Crystal & System & Theory & Remark & on-site force constant of O along the softest direction [eV/Å²] & Middle eigenvalue of the on-site force-constant matrix of O [eV/Å²] & on-site IFC of O (stiffest axis) [eV/Å²] \\
\hline
germanium-I & substitutional O dopant, charge-neutral defect, O displaced from the lattice site after relaxation & hybrid DFT (HSE06) & from a small supercell, whose images affect the defect strongly; rough, as an atom is too loosely held to be harmonic; rough, as it relaxed to another structure than r2SCAN's; that move may be an artifact of one k-point; rough, as its distortion may be an artifact of one k-point & 2.1 & 3.4 & 7.3 \\